VCd3 in I4/mmm by WC => density of states within about 0.2 eV of the Fermi level 0.794 states/eV per atom, mean Fermi velocity 3.386 10⁵ m/s, spin polarisation near the Fermi level 33.42 %, largest spin moment on one atom 2.526 μB
hcp ruthenium, P = 3 GPa by GGA-PBEsol => density of states within about 0.2 eV of the Fermi level 0.755 states/eV per atom, mean Fermi velocity 7.079 10⁵ m/s, shear modulus (Hill average) 220.6 GPa, Young's modulus (Hill average) 550.9 GPa, elastic constant C11 651.2 GPa, elastic constant C12 220.9 GPa [experiment: Ru (P63/mmc) at ambient pressure: shear modulus = 176 GPa; Ru (hcp, P63/mmc) at ambient pressure: Young's modulus = 414 GPa (293 K, static), C11 = 562.6 GPa (single crystal, 298 K); Ru (hexagonal, P63/mmc) at ambient pressure: C12 = 188 GPa (single crystal, 298 K)]